[DFT-r2SCAN] tetragonal PtFeSc2 (space group P4/mmm, #123), (110) slab, film thickness 11.2 Å: electron work function = 3.7 eV
[DFT-r2SCAN] tetragonal Hf2GeAs3 (space group P-4m2, #115), neutral hafnium vacancy, 24-atom host supercell (remark: doubtful: the average over energy may be far from the value at the Fermi level itself, and can even change the other way): N(E) within ~0.4 eV of E_F = 0.347 states/eV per atom
[r2SCAN+SOC] PtPd (space group P-6m2), (11-20) surface, 4.1 Å film (remark: doubtful): N(E) within ~0.2 eV of E_F = 2.012 states/eV per atom
[DFT-r2SCAN] tetragonal W3Si4 (space group I4/mmm, #139): lattice parameter a = 3.182 angstrom, c = 19.00 angstrom
[vdW-DF2] orthorhombic SnO2 (space group Pnma, #62), (001) slab, film thickness 11.3 Å (remark: doubtful: it includes the strain energy of another functional's geometry): surface energy per unit area = 0.6 J/m²
[DFT-PBEsol] Ta2NbCN2 (space group P3m1), B substituting for N (next to 6 Ta), 1 in 8: N(E) within ~0.4 eV of E_F = 0.502 states/eV per atom
[r2SCAN+SOC] trigonal MoV5 (space group P-3m1, #164), tungsten atom occupying a vanadium lattice site (site 1 of 3), site fraction 1/30 (remark: doubtful: it includes the strain energy of another functional's geometry): energy of substitution = -0.1 eV
[MACE-MPA-0 (machine-learned potential)] orthorhombic In5P4Sb (space group Imm2, #44), (010) slab, film thickness 10.6 Å: surface energy per unit area = 0.5 J/m²
[DFT-PBEsol] hexagonal Al3PdNb2 (space group P63/mmc, #194), (10-10) slab, film thickness 9.0 Å: electron work function = 4.1 eV
[r2SCAN+D3(BJ)] trigonal GaInHf6N (space group P3m1, #156): N(E) within ~0.4 eV of E_F = 0.746 states/eV per atom, ΔH_mix relative to Hf6In2N (P-3m1) and Hf6Ga2N (P-3m1) = 10.27 meV per atom
[DFT-PBEsol] monoclinic Al7GaP7As (space group Cm, #8), neutral lithium interstitial, 32-atom cell, μ_i = μ_i(pure element): energy of formation = 0.2 eV
[DFT-HSE06] orthorhombic SnWS3Se (space group Imm2, #44), (110) slab, film thickness 10.2 Å (remark: doubtful: it includes the strain energy of another functional's geometry): surface energy per unit area = 0.2 J/m²